Simulation summary

HISS run on interstitial O near the interface of amorphous Al2O3 on bixbyite In2O3(001), 7.5 Å into the bixbyite In2O3 from interface 1, bonded to 1 In + 2 O at charge +2, bonded to 4 In at charge -2 (remark: one site in one model; not converged with the cell's size; the same calculation in HSE06 missed its lab check) finished: +2/+1 ionization level above the VBM of bixbyite In2O3 = 1.44 eV